wolframite-type MgWO4 (P2/c), -3% biaxial strain in the (010) plane
functional: GGA-PBEsol
strain energy per atom: 17.82 meV atom⁻¹
mean in-plane stress σ_∥ (positive = tensile): -8.616 GPa